DFT results

Zirconium replacing aluminum (6-fold site) in Cu2Al3 [#164] (1 in 27) was studied in PBEsol, where its DOS within ~0.4 eV of E_F equals 0.334 states/eV per atom.

Nb4Mo4O19N [I4mm] was studied in HSE06, where its DOS within ~0.4 eV of E_F equals 0.181 states/eV per atom.